Relaxed structures from a DFT study of a Si dangling bond (backed by two O and one Si) near the interface of SiO2 on Si(111)

They can include metastable forms and reference structures, such as a clean host or a free molecule. Learned potentials proposed many of the starting structures, and made any amorphous part.

A reaction's end (FH5O85Si182), relaxed in HSE06:
273
Lattice="11.5491 0 0 0 13.3358 0 -0.2515 0.7446 30.4363" pbc="T T T"
Si 9.545 3.621 0.559
Si 7.608 0.209 0.658
Si 11.442 0.285 0.702
Si 0.028 6.905 0.739
Si 3.755 6.934 0.743
Si 1.85 10.281 0.736
Si 5.601 10.338 0.694
Si 9.585 10.261 0.679
Si 3.778 0.396 0.795
Si 1.958 3.456 0.752
Si 5.676 3.602 0.835
Si 7.618 6.858 0.856
Si 7.649 2.467 1.405
Si 11.459 2.51 1.447
Si 7.586 9.173 1.357
Si 1.849 12.524 1.449
Si 1.895 5.723 1.489
Si 9.61 5.805 1.486
Si 11.49 9.14 1.498
Si 3.75 9.155 1.526
Si 5.671 12.526 1.511
Si 9.54 12.476 1.477
Si 5.66 5.82 1.587
Si 3.82 2.505 1.764
Si 7.646 2.475 3.792
Si 11.47 2.496 3.823
Si 9.586 5.803 3.841
Si 11.475 9.144 3.846
Si 7.615 9.162 3.757
Si 1.847 12.501 3.82
Si 9.546 12.483 3.831
Si 1.871 5.777 3.852
Si 5.684 5.824 3.917
Si 3.773 9.154 3.869
Si 5.689 12.5 3.863
Si 3.79 2.49 4.051
Si 9.554 1.37 4.614
Si 7.64 4.7 4.602
Si 1.848 8.017 4.615
Si 9.532 8.042 4.595
Si 5.71 8.061 4.635
Si 3.759 11.385 4.637
Si 7.619 11.366 4.605
Si 11.474 11.375 4.611
Si 1.822 1.366 4.665
Si 5.743 1.369 4.677
Si 3.776 4.723 4.73
Si 11.488 4.697 4.651
Si 1.831 1.361 7.019
Si 5.728 1.363 7.019
Si 9.552 1.37 6.975
Si 7.639 4.708 6.961
Si 11.485 4.703 6.997
Si 1.853 8.028 6.967
Si 9.543 8.04 6.967
Si 5.712 8.055 6.989
Si 3.768 11.379 6.995
Si 7.629 11.363 6.966
Si 11.471 11.373 6.968
Si 3.78 4.715 7.055
Si 7.642 0.241 7.774
Si 11.454 0.246 7.789
Si 3.778 0.265 7.788
Si 1.847 3.589 7.792
Si 5.725 3.596 7.766
Si 9.551 3.594 7.754
Si 3.781 6.944 7.779
Si 7.624 6.927 7.772
Si 11.474 6.933 7.758
Si 1.836 10.25 7.75
Si 5.701 10.274 7.773
Si 9.551 10.26 7.765
Si 1.852 3.592 10.136
Si 5.733 3.595 10.108
Si 9.553 3.6 10.102
Si -0.061 6.933 10.117
Si 3.783 6.933 10.123
Si 7.625 6.931 10.136
Si 1.831 10.242 10.103
Si 5.705 10.271 10.129
Si 9.556 10.265 10.13
Si 7.633 13.577 10.123
Si 11.452 13.58 10.145
Si 3.778 0.264 10.152
Si -0.09 2.481 10.887
Si 3.801 2.513 10.891
Si 7.647 2.464 10.887
Si 1.863 5.815 10.912
Si 5.693 5.805 10.912
Si 9.564 5.826 10.885
Si -0.088 9.14 10.942
Si 3.766 9.157 10.877
Si 7.632 9.162 10.914
Si 1.838 12.458 10.883
Si 5.707 12.484 10.935
Si 9.527 12.475 10.961
Si -0.082 2.483 13.227
Si 3.818 2.54 13.236
Si 7.663 2.459 13.233
Si 9.583 5.829 13.231
Si 3.761 9.154 13.215
Si 1.83 12.441 13.226
Si 1.878 5.813 13.272
Si 5.687 5.793 13.27
Si -0.1 9.13 13.318
Si 7.637 9.166 13.273
Si 5.705 12.486 13.299
Si 9.503 12.484 13.333
Si 1.885 1.368 13.835
Si 7.663 4.693 13.932
Si 5.693 8.042 13.943
Si 5.716 1.402 14.023
Si -0.054 4.699 14.022
Si 1.865 8.032 14.047
Si 3.766 11.357 14.023
Si 9.572 1.384 14.114
Si 9.508 8.012 14.124
Si 11.428 11.368 14.064
Si 3.768 4.725 14.185
Si 7.587 11.352 14.183
Si 1.927 1.346 16.116
Si 7.691 4.657 16.244
Si 5.685 8.042 16.257
Si 5.715 1.414 16.366
Si -0.018 4.706 16.368
Si 1.882 8.038 16.399
Si 3.735 11.345 16.368
Si 11.368 11.361 16.419
Si 9.605 1.407 16.504
Si 9.465 7.95 16.516
Si 3.77 4.733 16.629
Si 7.542 11.332 16.601
Si 3.795 13.586 17.023
Si 7.44 6.789 17.147
Si -0.048 6.93 17.143
Si 1.761 10.275 17.088
Si 0.069 13.619 17.057
Si 1.816 3.446 17.154
Si 5.799 3.645 17.158
Si 9.614 3.679 17.231
Si 7.608 13.642 17.167
Si 3.85 7.05 17.307
Si 5.552 10.155 17.27
Si 9.481 10.166 17.304
H 3.74 13.622 18.502
O 0.544 13.774 18.637
O 1.533 2.964 18.718
O 6.908 6.473 18.699
O 1.642 10.301 18.719
O 7.43 0.52 18.791
O 6.143 3.884 18.763
O 9.731 3.918 18.867
O 4.145 7.451 18.902
O 5.247 9.853 18.883
O 9.536 9.953 18.951
Si 1.198 1.612 19.542
Si 0.142 6.857 19.46
Si 6.564 5.182 19.647
F 1.286 5.804 19.791
Si 4.544 8.731 19.849
O 10.287 6.266 20.054
O 0.607 8.28 20.101
Si 1.619 9.561 20.144
O 7.969 11.672 20.098
Si 9.53 4.821 20.206
Si 8.027 13.278 20.158
O 2.536 1.071 20.266
O 9.542 13.777 20.343
Si 8.898 10.382 20.373
O 7.94 4.93 20.45
O 3.145 9.196 20.513
O 0.126 1.89 20.711
O 5.319 5.379 20.674
O 5.534 8.499 21.132
O 7.988 9.239 21.051
O 1.113 10.641 21.218
Si 10.638 0.883 21.432
O 10.053 10.718 21.427
O 7.2 13.813 21.4
O 4.763 1.379 21.54
O 10.125 4.147 21.524
Si 3.166 1.452 21.694
O -0.154 12.893 21.945
Si 6.716 9.156 22.05
Si -0.119 11.283 22.019
O 2.714 2.949 22.122
Si 5.186 5.512 22.282
Si 6.029 0.878 22.391
O 10.008 1.768 22.639
O 1.392 6.896 22.621
O 6.315 10.617 22.616
O 6.635 6.086 22.682
O 3.942 6.446 22.765
O 2.65 13.77 22.849
Si 10.425 3.33 22.867
H 0.634 7.325 23.018
O 5.111 4.106 23.077
O 0.416 3.402 23.239
O 5.59 12.974 23.295
O 6.589 2.009 23.379
O 7.115 8.394 23.441
Si 1.982 3.384 23.504
O 0.014 10.822 23.547
Si 2.551 6.356 23.613
Si 6.046 11.564 23.89
O 2.419 4.815 24.036
Si 7.031 6.885 24.011
Si 5.985 3.276 24.146
O 9.688 3.998 24.123
Si 2.276 0.709 24.408
O 2.353 2.3 24.645
O 8.428 6.317 24.628
O 0.76 13.6 24.684
O 7.219 4.057 24.802
O 4.822 11.054 24.804
O 2.303 10.884 24.95
O 7.335 11.751 24.866
H 9.867 13.1 24.889
O 2.387 7.128 25.038
Si 0.726 10.575 24.962
Si 8.643 4.752 25.063
O 5.809 6.63 25.063
O 0.6 9.012 25.296
O 5.023 2.855 25.37
O 3.314 13.252 25.356
Si 3.549 11.668 25.585
Si 11.119 13.059 25.638
O 0.011 11.541 26.04
Si 1.48 7.929 26.106
Si 7.537 11.979 26.459
O 9.093 4.642 26.612
Si 5.739 6.274 26.645
O 7.514 13.543 26.848
Si 5.089 3.257 26.933
O 8.938 11.303 26.911
O 5.794 4.712 27.034
O 0.347 7.134 26.971
O 10.975 13.955 26.962
O 7.048 7.022 27.174
O 2.473 8.588 27.202
O 3.763 11.45 27.176
O 4.375 6.808 27.284
O 6.363 11.258 27.269
O 3.637 3.323 27.609
O 5.919 2.134 27.727
O 8.485 2.41 27.812
O 10.934 3.145 27.8
O 10.631 9.375 27.796
O 1.572 1.779 27.934
Si 9.423 3.705 27.892
Si 7.301 1.354 27.965
Si 3.765 8.086 28.034
O 4.888 9.236 28.039
Si 5.015 10.84 28.008
Si -0.024 1.657 28.05
O 9.476 7.053 28.102
Si 10.911 7.791 28.083
Si 9.312 10.273 28.095
Si 7.979 7.628 28.305
O 8.074 9.237 28.253
Si 2.692 2.639 28.711
O 9.23 4.425 29.335
O 7.311 0.743 29.457
O 11.098 1.086 29.497
O 0.01 7.625 29.544
O 3.387 7.688 29.539
O 9.474 11.095 29.472
O 5.069 11.358 29.526
O 3.511 1.581 29.634
O 1.989 3.816 29.596
O 7.291 7.229 29.691
H 1.612 10.987 29.681
H 5.264 4.363 29.792
